Simulation summary

According to r²SCAN+rVV10, the etch step (*O)3Si(OH) + HCl(g) → (*O)2SiCl(OH) + *OH (HCl breaking the Si-O back bond) on SiO2 (amorphous) with 2.1 × 10¹⁴ OSiMe3/cm² and 2.1 × 10¹⁴ OH/cm² (reaction site: Si, initial bonds to O: 1.61, 1.61, 1.62 and 1.65 Å, bond broken: 1.65 Å, cell area: 1.45 nm²) (remark: not checked against measurements; one patch of a glass that a learned potential made; one site of one small amorphous model; the reference surface relaxed to a lower form) has an adsorption energy before reaction (negative if bound) of -0.32 eV, a reaction energy (from the separated reactants to the product) of 1.43 eV and a reaction energy (from the separated reactants to the product, at the best site found) of -0.16 eV.
According to transition-state theory on HSE06-D3(BJ)//r²SCAN+rVV10 with a CCSD(T) cluster correction, the reaction SiH4(g) → SiH3* + H* (dissociative adsorption) at the two atoms of one dimer (bare Si and bare Si) on otherwise Cl-covered Si(001)-2×1 (2.36 nm² cell) (remark: r2SCAN+rVV10 missed its lab check on barriers) has a log10 of the rate constant of crossing the barrier in s⁻¹ (from the adsorbed state, 800 °C) of 10.7 and a log10 of the rate constant of crossing the barrier in s⁻¹ (from the adsorbed state, 1000 °C) of 10.9.
According to r²SCAN+rVV10, an unsupported (100) nanosheet comprising 6 cationic layers of orthorhombic Pca21-ZrO2 (polar axis ∥ c, 2 O_ads (peroxide)/26 Å² on each face) (remark: not checked against measurements) has a mean bond length in cation layer 1 (counted from the surface, mean of both faces) of 2.109 Å, a mean bond length in cation layer 2 (counted from the surface, mean of both faces) of 2.134 Å and a mean bond length in cation layer 3 (counted from the surface, mean of both faces) of 2.139 Å.
At the ωB97X-D3(BJ) level, gaseous Ni(CO)3(PMe3)⁻ (doublet, anion of: tricarbonyl(trimethylphosphine)nickel) (remark: the ion is at best metastable) shows a largest C-Ni-P angle of 114 degrees.
According to DD-RSH-CAM, the point defect As_i in ZnO (zinc(II) oxide) has a distance from the As atom to its nearest neighbour, O (charge +3) of 1.76 Å, a distance from the As atom to its nearest neighbour, O (charge +1) of 1.82 Å and a distance from the As atom to its nearest neighbour, O (charge 0) of 1.76 Å.
At the r²SCAN+rVV10//rev-vdW-DF2 level, the reaction SiCl2SiCl3* → SiCl3* + SiCl2* on Si-terminated tetragonal MoSi2(112) precovered with 7.3 N per nm² (in-plane cell area 1.24 nm²) (remark: the same calculation in rev-vdW-DF2 missed its lab check on clean surfaces' barriers; the layer has a lower arrangement that the search missed; the surface itself rearranges; may include a further rebuilding of the surface; a lower path, on which other bonds change too, may exist; the clean surface's value is doubtful) shows an energy of the transition state less that on the clean surface, both relative to the gas of 1.08 eV.
At the r²SCAN level, the point defect Ag_i in o-hafnium dioxide in Pca2_1 (remark: the guest may have taken a host atom's site; this charge state isn't settled) shows a Bader charge of the Ag atom (defect charge -2) of -0.58 e.
At the ωB97X-D3(BJ) level, TiI4 + AlH3 → TiHI3 + AlH2I (gas-phase ligand exchange) shows a Ti-H distance (new bond in the first product) of 1.65 Å, a Ti-H Mayer bond order (new bond in the first product) of 0.97, a Hirshfeld charge on the Ti in the first product of 0.24 e, a Al-I distance (new bond in the second product) of 2.45 Å, a Al-I Mayer bond order (new bond in the second product) of 1.20 and a Hirshfeld charge on the Al in the second product of 0.46 e.
At the r²SCAN + Boltzmann transport with a constant mean free path level, YZnSn in P63/mmc (r2SCAN structure) (remark: not checked against measurements) shows a transverse orbital magnetoresistance Δρ/ρ (averaged over three axes, with field times mean free path at 100 T nm) of 2.0 %, a transverse orbital magnetoresistance Δρ/ρ (averaged over three axes, with field times mean free path at 1000 T nm) of 54 %, a longitudinal orbital magnetoresistance Δρ/ρ (averaged over three axes, with field times mean free path at 100 T nm) of 0.57 % and a longitudinal orbital magnetoresistance Δρ/ρ (averaged over three axes, with field times mean free path at 1000 T nm) of 5.6 %.
At the transition-state theory on RPBE//r²SCAN+rVV10 level, the etch step (*Si)2Ge(OH)2 + H2O(g) + H2O(g) → (*Si)Ge(OH)3 + *SiH + H2O(g) (H2O breaking the Ge-Si back bond, with a second H2O as the proton's relay; once the site has reacted with 1 H2O) on Si0.5Ge0.5(100)-(2×1), with one H on each dimer atom (at the Ge that starts bonded to O at 1.79, O at 1.81, Si at 2.40 and Si at 2.41 Å, whose 2.40 Å bond breaks, 1.22 nm² cell) (remark: r2SCAN+rVV10 missed its lab check on barriers; one random arrangement of the alloy) shows a log10 of the rate constant of crossing the barrier in s⁻¹ (from the adsorbed state, 25 °C) of -27.9 and a log10 of the rate constant of crossing the barrier in s⁻¹ (from the adsorbed state, 250 °C) of -11.0.
According to r²SCAN, a Ga atom (neighbours O at 1.83, 1.85 and 1.93 Å; H at 1.55 Å; nearest metal Ga at 2.73 Å; 1.55 Å from the defect) at an O vacancy holding one H (charge +1; as H on metal; the missing O was bonded to 3 In and 1 Ga; nearest metals Ga at 1.9 Å, In at 2.5 Å, In at 2.5 Å, In at 2.6 Å and Ga at 3.3 Å) in low-density a-InGaZnO4 model with ρ = 5.53 g·cm⁻³ (remark: not checked against measurements; a learned potential made the glass; without the cell's charged background, about 0.2 eV higher per unit of positive charge; with the core hole its sign may differ) has an initial-state Ga 1s binding-energy shift (relative to its element's mean in the defect-free film) of 0.41 eV and an initial-state Ga 1s binding-energy shift (relative to the same atom without the defect) of 0.13 eV.
At the harmonic transition-state theory on RPBE//rev-vdW-DF2 level, the reaction Al(N(CH3)2)2(Cp)* → Al(N(CH3)2)2* + (Cp)* on Al-terminated γ-TiAl(110) shows a log10 of the forward rate constant in s⁻¹ (200 °C) of 11.1, a log10 of the forward rate constant in s⁻¹ (300 °C) of 11.4, a log10 of the forward rate constant in s⁻¹ (400 °C) of 11.6, a log10 of the backward rate constant in s⁻¹ (300 °C, per site at unit coverages) of 4.2 and a log10 of the reaction probability per collision from the gas (300 °C) of -3.5.
According to rev-vdW-DF2, SiF on W(110) (in-plane cell area 1.14 nm²) (remark: a forced packing, past saturation) has a mean formation energy per adsorbate (14.1 per nm², against HF(g), SiH4(g) and H2(g)) of -1.95 eV.
According to r²SCAN-D4//ωB97X-D3(BJ), the gas-phase dissociative ionization e⁻ + Si(vinyl)F2 → Si(vinyl)F⁺ + F + 2 e⁻ (remark: not checked against measurements) has a thermochemical threshold energy at 0 K of 13.77 eV.
At the ωB97M-V//PBE0-D3(BJ) level, the gas-phase reaction PCl2Br → PCl2 + Br shows a bond dissociation enthalpy at 298 K of 250.0 kJ/mol, a Gibbs energy of reaction at 298 K and 1 bar of 211 kJ/mol, a Gibbs energy of reaction at 500 K and 1 bar of 185 kJ/mol and a Gibbs energy of reaction at 700 K and 1 bar of 159 kJ/mol.
At the optB88-vdW//rev-vdW-DF2 level, the reaction SiCl3N(C(CH3)(NCH(CH3)2))(CH(CH3)2)* → iPr-amd* + SiCl3* on Co/Si-terminated CoSi(100) (iPr-amd: N,N'-diisopropylacetamidinate) (remark: the same calculation in rev-vdW-DF2 missed its lab check; a lower, chelated state may have been missed; only an estimate, as no saddle converged; further bonds break past the saddle) shows an activation barrier from the adsorbed reactant of 0.86 eV.